[ωB97X-D3(BJ)] protonolysis reaction MoCl2F3(g) + HF(g) → MoClF4(g) + HCl(g): reaction entropy at 298 K and 1 bar = -2.3 J/(mol K), zero-point contribution to the reaction enthalpy = -4.3 kJ/mol
[ωB97M-V/SMD//B3LYP-D4] HF etching of the In-O bond of the In(OH)2(H2O)-OZn(OH)(H2O)2 cluster (model of an In, Ga, Zn or Sn oxide, e.g. IGZO or ITO) in water, explicit solvation by 3 extra H2O, etchant conc. 1 M, alternate mechanism to the lowest found, via initial addition of the new ligand to the metal (remark: this method missed its lab check; the metal has fewer neighbors than in many solids, so may react far more easily than its film; the metal may hold too few waters; ωB97M-V's barriers on metals are below measured ones; forms with a further bridge, which can be much lower, were left out): Gibbs energy barrier at 25 °C (largest rise from the reactants or any minimum reached first) = 42.2 kJ/mol
[r2SCAN+rVV10] alpha-cristobalite SiO2 (101) surface carrying 4.9 × 10¹⁴ single silanols/cm², band of the bend of OH bonded to two Hf (mixed with the motion of the slab's own bonds; the higher in wavenumber of 2 such; one mode per cell) at the reacting site after the step Hf-O-H* + Hf(NMe2)4 → Hf-O-Hf(NMe2)3* + HNMe2 (earlier: HfCl4 binds at O-H and loses Cl as HCl, then H2O replaces the grafted group's Cl with OH, releasing HCl (three times)), supercell cross-section 1.6 nm² (remark: such values missed their lab check in r2SCAN+rVV10; the product may have lower forms; less sure, as it couples to atoms that were held): harmonic wavenumber = 680 cm-1
[DD-PBE0 on HSE06 geometries] hexagonal La2O3 in #164, Va_{O}-Hf_{La} complex, charge 0, spin 1/2, on the O site with 4 La at a mean 2.39 Å, about Cs symmetry, nucleus: O with 1 Hf at 2.04 Å and 3 La at 2.38 to 2.47 Å, 2.45 Å from the atom with the most spin, mean of 2 alike (remark: this charge is never the stable one): isotropic ¹⁷O hyperfine coupling a = -1.35 MHz, axial ¹⁷O hyperfine coupling b (A∥ = a + 2b) = -3.75 MHz, net spin on the atom (in its Voronoi cell) = 0.049 electrons
[HSE06 at r2SCAN's lattice] C in Fd-3m, Al on C's site next to B on C's site, charge +1, nearly C3v symmetry, local vibrational mode: the highest of 2: harmonic wavenumber = 1390 cm-1
[HSE06 on r2SCAN geometries] hexagonal SiC in #186, cleavage along the (10-10) plane, 6H polytype, a cut that shares one atomic plane's atoms between the two sides, with Si and C outermost on both sides (remark: not checked against measurements; may be of another magnetic state; may depend on the slab's thickness): relaxed work of separation (both faces together, in the 1×1 cell) = 6.84 J/m²
[HSE06 ΔSCF on r2SCAN+rVV10 geometries] hydroxylated (-111) surface of monoclinic ZrO2 with 4.5 bridging OH groups per nm², surface O atom (bonded to 2 H and Zr; donating an H bond to O; 0.5 Å above the adsorbate-free surface's top heavy atom) beside reacted 2,2,6,6-tetramethyl-3,5-heptanedione (enol) (split into C11H19O2 (on Zr) and H (on O)), adsorbed at an areal density of 0.56/nm² (remark: its lab check passed, but had no case like this; other products may be lower): core-level O 1s binding energy (from the vacuum level of the adsorbate-free surface, calibrated to one measured line) = 538.55 eV, core-level O 1s binding-energy shift (relative to the substrate's own line) = 3.92 eV
[r2SCAN+rVV10//rev-vdW-DF2] the reaction Al(CH3)I2* → Al(CH3)I* + I* on Al/Cu-terminated θ-CuAl2(101) (remark: the same calculation in rev-vdW-DF2 missed its lab check; the saddle has no imaginary mode on a rigid slab; the saddle is mainly another motion than the bond's breaking): activation barrier from the adsorbed reactant = 0.00 eV, energy of the transition state relative to the gas-phase reactant = -1.87 eV
[PBEsol on HSE06 geometries] diamond cubic Si, Mn_{i}-Ga_{Si} complex, charge 0, spin 2, about Cs symmetry, nucleus: Si with 4 Si at 2.33 to 2.36 Å, 4.82 Å from the atom with the most spin, mean of 2 alike: net spin on the atom (in its Voronoi cell) = 0.027 electrons
[r2SCAN+rVV10] tetragonal MgZnSe2 in #115, Sn_{Se} defect, ordered alloy (remark: the spin is unsure): unpaired electrons (charge +3) = 1, unpaired electrons (charge +1) = 1, unpaired electrons (charge -1) = 1
[r2SCAN+rVV10] hydroxylated monoclinic HfO2(-111), with 2.3 terminal OH and 2.3 bridging OH per nm², band of the skeletal bend at C bonded to two C and N (mixed with the bend of CH bonded to two C; the highest in wavenumber of 3 such; one mode per cell) at the reacting site after the step OH* + aniline → NHPh* + H2O, 1.3 nm² cell (remark: such values missed their lab check in r2SCAN+rVV10; the product may have lower forms): harmonic wavenumber = 775 cm-1
[r2SCAN+rVV10] 3-atom Ru cluster on clean TiSi2(001) in the C54 structure, best structure found, including reacted configurations (remark: this method missed its lab check; may include a change of the surface itself; it reacts with the surface, and a lower structure may well be missing; the thin slab distorts; the surface is metastable, as it has a lower form): binding energy per atom against isolated adatoms (positive if bound) = 0.09 eV, energy per atom relative to the bulk metal = -1.46 eV, binding energy per atom against free atoms (positive if bound) = 8.13 eV